Calculated properties

PBEsol run on CaCu2Ga3 (P6/mmm), Pd substitutional on Cu (Pd_Cu), 1 out of 12 finished: density of states within about 0.4 eV of the Fermi level = 0.275 states/eV per atom
MGGAC run on ordered Hf0.75Zr0.25S1.75Te0.25 (Pm), neutral H interstitial (H_i), 24-atom host supercell finished: density of states within about 0.4 eV of the Fermi level = 0.230 states/eV per atom
r2SCAN+rVV10 run on Al2Ir3Mn (P-3m1), Ge substitutional on Al (Ge_Al), 1 out of 12 finished: density of states within about 0.4 eV of the Fermi level = 0.275 states/eV per atom, spin polarisation near the Fermi level = 60.91 %, largest spin moment on one atom = 3.835 μB
r²SCAN run on Ag6SrZn6 (C2/m), Au substitutional on Zn (Au_Zn) (site 1 of 2), 1 out of 12 finished: density of states within about 0.4 eV of the Fermi level = 0.321 states/eV per atom